| formula | symmetry | system | theory | remark | result |
|---|---|---|---|---|---|
| CH4* → CH3* + H* on Ru(10-15) precovered with 7.4 × 10¹⁴ CH3 cm⁻² | - | cell cross-section 1.35 nm^2 | harmonic transition-state theory on rev-vdW-DF2 | this method missed its lab check on clean surfaces' barriers | log10 of the rate constant of the forward reaction in s⁻¹ at 200 °C 1.2; log10 of the rate constant of the forward reaction in s⁻¹ at 300 °C 2.9; log10 of the rate constant of the forward reaction in s⁻¹ at 400 °C 4.0; log10 of the reverse rate coefficient in s⁻¹ per surface site at 300 °C, for unit coverages of the reacting species 9.6; log10 γ (reaction probability per gas-phase collision with the surface, no blocking by the layer, 300 °C) -8.7 |
| HfZrO4 | Pc | Sc on Hf's site, polar orthorhombic phase, Hf and Zr in alternate (001) planes, charge 0, spin 1/2, about C1 symmetry, nucleus: O with 1 Sc at 2.16 Å, 1 Hf at 2.25 Å and 1 Zr at 2.27 Å, with the most spin | r²SCAN on HSE06 geometries | a lower, rearranged state exists; in a test radical the isotropic part was over 25% off the all-electron value | isotropic part of the ¹⁷O hyperfine tensor -87.1 MHz; anisotropic ¹⁷O hyperfine coupling constant b (A∥ = a + 2b) -109 MHz |
| reduced-density amorphous InGaZnO4 (ρ = 4.75 g cm⁻³) | - | O atom (bonded to 1 In, 1 Ga and 2 Zn; 3.44 Å from the defect) at an O vacancy with one H 4.3 Å away (charge +1; as H on metal; the missing O was bonded to 2 In and 1 Ga; the metals nearest to the vacant site are Ga at 1.9 Å, In at 2.4 Å, In at 2.9 Å, Zn at 3.3 Å and Zn at 4.0 Å) | LAK on r²SCAN geometries | such values missed their lab check; a learned potential made the glass | oxygen-17 quadrupolar coupling C_Q -1.66 MHz |
| gas-phase reaction Pt(CH3)2(cod) + SiCl4 → Pt(CH3)Cl(cod) + SiCl3CH3 | - | cod: 1,5-cyclooctadiene | PBE0-D3(BJ)//ωB97X-D3(BJ) | not checked against measurements; part of the path wasn't followed, so the barrier may be higher | activation enthalpy at 298 K relative to the separated reactants on the singlet surface 115.2 kJ mol⁻¹ |
| bilayer of PtSSe (S-Pt-Se from the bottom) on GaS sliding from AbbA BcA to AbbA CaB stacking | - | stacking listed bottom to top, anions in uppercase, layers strained to a common in-plane lattice constant | LDA | not checked against measurements | a 3.562 Å; change in the electrostatic potential discontinuity, top-side minus bottom-side vacuum 177.8 mV; switchable vertical polarization in 2D (half the absolute difference in areal dipole density between the two states) 0.787 pC/m; sliding energy barrier out of the AbbA BcA stacking 25.25 meV per unit cell; sliding barrier per area (out of AbbA BcA stacking) 2.298 meV/Å²; barrier for layer sliding away from the AbbA CaB registry 18.19 meV per unit cell |
| oxidative addition Pt(CH2CHCH2)2(g) + N2H4(g) → Pt(CH2CHCH2)2(NH2)2(g) | - | - | PBE0-D3(BJ)//ωB97X-D3(BJ) | the same calculation in ωB97M-V missed its lab check on activation energies; spin-contaminated | activation enthalpy at 298 K relative to the separated reactants on the singlet surface 211.4 kJ mol⁻¹ |
| free-standing (001) slab of polar orthorhombic (Pca21) Hf0.5Zr0.5O2 with 6 cation layers | - | P ∥ c, Hf/Zr layer-ordered, 1×2 supercell, passivated by 2 OH⁻ on the +P face and 2 H⁺ on the −P face, 2 Sm_Hf + 1 V_O per 53 Å², dopants in the central layers | PBEsol on r²SCAN+rVV10 geometries | not checked against measurements; the doped film is only metastable; includes a rearrangement of a face | E_sol(Sm), bixbyite Sm2O3 consumed, monoclinic HfO2 released -0.109 eV per Sm |
| rutile germanium dioxide | No. 136 | (As(Ge)–Si(Ge)) defect complex, global-minimum configuration found for each charge state | HSE06 | not checked against measurements | lowest principal value of the elastic dipole tensor for q = -1, EF = E_VBM (positive = expansive) 2.8 eV; middle of the three eigenvalues of the elastic dipole P, charge state q = -1, Fermi level pinned at the VBM, P > 0 for expansion 13.3 eV; P1 in the -1 charge state for EF = Ev (elastic dipole principal values ordered P1 ≥ P2 ≥ P3, positive for dilatation of the crystal) 13.4 eV |
| a proton bound to O at the 180° domain wall on (110) in polar orthorhombic (Pca21) Hf0.5Zr0.5O2 | - | with the tetragonal pattern reversed and the polar layers in register, cations ordered in planes that alternate along c, charge +1, defect at (0.25, 0.75, 0.25) of the non-polar parent's cell, 3-fold O site, one defect per 74 Å² of wall, wall moving with oxygen crossing the cation plane | HSE06 on r²SCAN+rVV10 geometries | not checked against measurements; depends on the cell's width | DW migration barrier, defect-free, same wall area 0.283 eV |
| otherwise clean AlAs(110) | - | reaction H* + H* → H2(g) (recombinative desorption) at two bonded surface atoms (Al-H and As-H), 1.36 nm² cell | rev-vdW-DF2//r²SCAN+rVV10 | r2SCAN+rVV10 missed its lab check on barriers; a higher saddle may lie on the way | activation energy 1.11 eV; E(TS) − E(adsorbed products) 1.05 eV |
| C | Fd-3m | Sc on C's site, charge 0, spin 1/2, about Cs symmetry, nucleus: C with 4 C at 1.52 to 1.54 Å, 3.63 Å from the atom with the most spin, mean of 2 alike | r²SCAN on HSE06 geometries | - | ∫(ρ↑ − ρ↓) dV over the atom's Voronoi cell 0.009 electrons |
| o-hafnium oxide | No. 29 | (Ta(Hf)–Y(Hf)) defect complex, charge -1, spin 1/2, about C1 symmetry, nucleus: Ta with 7 O at 1.95 to 2.29 Å, part of the defect and with the most spin | HSE06 | transition-metal guests' couplings missed their lab check; much of the isotropic part may be the PAW potential's error; the PAW potential made test molecules' isotropic parts too large; the electron may be partly the host's own; the orbital term is left out, and may be large; the isotropic part lacks core polarization; in a test radical the isotropic part was over 25% off the all-electron value | A(¹⁸¹Ta) principal component (smallest in magnitude) -398 MHz; A(¹⁸¹Ta) principal component (intermediate in magnitude) -408 MHz; largest-magnitude principal value of A(¹⁸¹Ta) -632 MHz |